We ran ωB97M(2)//PBE0-D3(BJ) on the gas-phase reaction WF6(PMe3) → WF6 + PMe3 (remark: this method missed its lab check) and found that its BDE at 298 K is 60.7 kJ mol⁻¹.
When Si–O bond scission in Si(CH3)(OH)2–OH (low-k SiCOH cluster model) by HF together with H3O⁺ in water (associative reaction path, 1 M etchant as a preformed complex, 3 added explicit waters) is calculated with ωB97M-V/C-PCM//B3LYP-D4 (remark: this method missed its lab check; in ωB97M-V/SMD it lies below a neighboring minimum, so is no barrier from that side), the Gibbs energy of the Si–O cleavage transition state (TS2) at 25 °C measured from the reactants at infinite separation is 16.9 kJ mol⁻¹.
When the band of the rock of CH3 bonded to N (mixed with the antisymmetric N-C stretch of CH3 bonded to N; the 2nd highest in wavenumber of 4 such; 13 modes per cell) at the reacting site after the step Hf(NMe2)4 → Hf(NMe2)3* + NMe2* on bare (0001)-oriented Ru (lateral cell size 1.0 nm²) is calculated with PBEsol (remark: such values missed their lab check in r2SCAN+rVV10; the product may have lower forms), the intensity-weighted band centre (harmonic) is 1049 cm^-1.
We ran r2SCAN on Si migration by the vacancy mechanism in TiN (Fm-3m) (on Ti's site, paired with a vacancy of Ti) (remark: not checked against measurements; activation energies built on it missed their lab check) and found that its migration barrier in all three dimensions is 3.69 eV and its maximum saddle-point energy of the dopant-moving jumps, with the lowest dopant–vacancy pair as zero is 1.51 eV.
We ran r2SCAN+rVV10 on wurtzite GaN co-doped with Mg on 4.17% of cation sites and O on 4.17% of anion sites (zero stress, single Ga46Mg2N46O2 SQS, monodomain state) (remark: this method missed its lab check) and found that its piezoelectric modulus d33 is 3.0 pm/V, its piezoelectric modulus d31 is -1.5 pm/V, its piezoelectric modulus d15 is -3.4 pm/V and its substrate-clamped piezoelectric response d33,f along c is 2.18 pm/V.
When monoclinic (P21/c) HfO2 with Y on 3.12% of the cation sites, Sc on 3.12% of the cation sites and compensating vacancies on 1.56% of the O sites (stress-free, one quasi-random Hf30YScO63 cell) is calculated with PBEsol (remark: not checked against measurements), the total energy difference with respect to the polar Pca2_1 polymorph is -55.6 meV per formula unit.
When gaseous SnH2(NCMe) (name: (acetonitrile)dihydridotin) is calculated with ωB97M-V//ωB97X-D3(BJ) (remark: not checked against measurements), the ionization energy without geometry relaxation is 7.50 eV, the adiabatic ionization energy (AIE) is 7.01 eV, the AEA to a weakly bound anionic complex of fragments is 1.03 eV and the vertical detachment energy of the anion (weakly bound fragments) is 1.59 eV.
When a Ga atom (bonded to 4 O at 1.81 to 1.88 Å) (the lower in coupling of 2 such) in amorphous In-Ga-O with In:Ga = 1:5 (non-defective cell, melt-quench realization 2) is calculated with r2SCAN (remark: such values missed their lab check; a learned potential made the glass), the quadrupole interaction constant C_Q of the ⁷¹Ga nucleus is -18.2 MHz and the asymmetry parameter of the nuclear quadrupole interaction is 0.07.
When the reactant complex of the gas-phase abstraction Ru(EtCp)(dmpd) + CH3 → Ru(cyclo[C(CH2CH2)CHCHCHCH])(dmpd) + CH4 (doublet; dmpd: 2,4-dimethylpentadienyl) is calculated with PW6B95-D3(BJ)//ωB97X-D3(BJ) (remark: not checked against measurements), the enthalpy change from the free reactants at 298 K is -26.4 kJ mol⁻¹.
We ran HSE06 on a magnesium dopant on a silicon site complexed with a vacant nitrogen site in β-silicon nitride (P6_3/m, #176) (charge 0, spin 1/2, on the N site with 3 Si at a mean 1.73 Å, about Cs symmetry, nucleus: N with 3 Si at 1.69 to 1.76 Å, 1.69 Å from the atom with the most spin, mean of 2 alike) (remark: this charge is never the stable one) and found that its p-projected spin magnetization within the atom's PAW sphere is 0.018 electrons.
We ran PW6B95-D3(BJ)//ωB97X-D3(BJ) on the entrance-channel complex of the gas-phase MoCl5 + Si(NH2)(OSiH3)3 → Mo(NHSi(OSiH3)3)Cl4 + HCl reaction (doublet; second reactant: a molecular model of an amino group on oxide; surface modeled: silicon oxynitride) (remark: not checked against measurements) and found that its enthalpy change from the free reactants at 298 K is -109.0 kJ mol⁻¹.
When the band of the C-H stretch of CH bonded to three C (mixed with the motion of the slab's own bonds; 16 modes per cell) on diamond(100)-(2×1), with one H on each dimer atom (lateral cell size 1.0 nm²) is calculated with PBEsol (remark: not checked against measurements), the IR intensity per cell from the dynamic dipole normal to the surface is 130 km/mol.
When the surface reaction BBB* → B2* + B* on the Ni-terminated δ-Ni2Si(100) surface (axes b < a < c) is calculated with harmonic transition-state theory on RPBE//rev-vdW-DF2 (remark: the saddle has no imaginary mode on a rigid slab; the surface itself rearranges), the log10 of the forward rate constant in s⁻¹ at 200 °C is 6.4, the log10 of the forward rate constant in s⁻¹ at 300 °C is 7.5, the log10 of the forward rate constant in s⁻¹ at 400 °C is 8.4 and the common logarithm of the rate constant of the back reaction in s⁻¹ per site, at 300 °C and unit coverages is 13.1.
When a vacant molybdenum site in C11b molybdenum disilicide is calculated with PBEsol (remark: not checked against measurements), the hydrostatic strain-induced shift in formation energy at ΔV/V = -1.5% is -69 meV, the hydrostatic strain-induced shift in formation energy at ΔV/V = +1.5% is 55 meV, the ΔEf at -2% biaxial strain in the (001) plane is -281 meV, the ΔEf at +2% biaxial strain in the (001) plane is 127 meV, the formation energy change ΔE_form (uniaxial stress ∥ [100], -1% strain) is -48 meV and the formation energy change ΔE_form (uniaxial stress ∥ [100], +1% strain) is 28 meV.
When an In atom (bonded to 5 O; 3.76 Å from the defect) at interstitial H (charge -1; as H on metal; nearest metals In at 1.8 Å, Ga at 1.8 Å, In at 3.1 Å, Ga at 3.1 Å and In at 3.4 Å) in amorphous In-Ga-Zn-O (In:Ga:Zn = 3:1:1) is calculated with r2SCAN (remark: such values missed their lab check, which had only other elements; a learned potential made the glass; usually not the lowest form at this charge), the QCC C_Q for In-115 is 180 MHz and the asymmetry parameter of the nuclear quadrupole interaction is 0.72.
We ran rev-vdW-DF2 on r2SCAN+rVV10 geometries on one Pd atom on free-standing monolayer h-BN with a four-atom hole (one N and its three neighbours) whose 6 rim atoms are replaced by O (remark: the same calculation in r2SCAN+rVV10 missed its lab check) and found that its energy at the penetration transition state, referenced to the free atom is -0.40 eV and its relative energy of the pass-through transition state (zero: adatom on pristine sheet) is 0.71 eV.